Simulation summary

bare buckled-dimer Si(100), p(2×2) cell, following HBr adsorption to 5.1 × 10¹⁴ molecules cm⁻², removal of one surface atom as SiHBr(g), in-plane supercell area: 1.18 nm2 | r2SCAN+rVV10 (remark: not checked against measurements; a rebuilt layer, which a real surface needn't reach; an upper bound) | lowest-energy removal cost among the sites examined, any ligands taken off the surface 4.19 eV